Q: What does HSE06 give for RbLiSi2O5 (P2_1, monoclinic)?
A: The calculated direct band gap is 6.69 eV and the bandgap calculated with spin–orbit coupling (SOC) is 6.61 eV.